Calculated properties

Within r²SCAN+rVV10, LuInV2O8 [I-4m2] is found to have an electron effective mass of 2.18 m_e.

Within PET-OMAD-S+D3(BJ) (machine-learned potential), Mg2Ga2Se3Te2 [P-3m1] is found to have a bulk modulus of 46 GPa.

Within DD-RSH-CAM, MgAs2 [I4122] (at 3 GPa) is found to have a computed smallest direct gap of 1.463 eV.

Within MS2, hexagonal tantalum diboride is found to have a density of states within about 0.2 eV of the Fermi level of 0.336 states/eV per atom and a mean Fermi velocity of 8.886 10⁵ m/s.